[rev-vdW-DF2] the transition state for diffusion of B into the Ir(100) surface, 1.7 B atoms/nm², between its most stable site up to 2.15 Å deep and that 2.15 to 4.3 Å deep (remark: the real surface reconstructs, unlike this one; the saddle leads to a state with a displaced host atom): vertical offset of B above the highest atoms of the clean substrate = -0.25 angstrom, distance from the boron atom to its nearest iridium neighbor = 1.99 angstrom, Bader effective charge of B = 0.54 e
[rev-vdW-DF2] atomic B on the Ni/Si-terminated NiSi(010) surface, axes b < a < c, 1.7 B atoms/nm², most stable site: vertical offset of B above the highest atoms of the clean substrate = 0.56 angstrom, distance from the boron atom to its nearest silicon neighbor = 1.93 angstrom, distance from the boron atom to its nearest nickel neighbor = 1.96 angstrom, Bader effective charge of B = -0.97 e
[rev-vdW-DF2] inward-diffusion transition state of B at the ferromagnetic Ni(100) surface, B areal density 1.8 nm⁻², path endpoints: lowest-energy subsurface sites ≤ 2.15 Å and 2.15–4.3 Å deep (remark: a whole plane shifted sideways, so it may depend on the slab's size; the saddle leads to a state with a displaced host atom): vertical offset of B above the highest atoms of the clean substrate = -2.11 angstrom, distance from the boron atom to its nearest nickel neighbor = 1.84 angstrom, Bader effective charge of B = 0.09 e, change in the slab's magnetic moment = -2.2 μ_B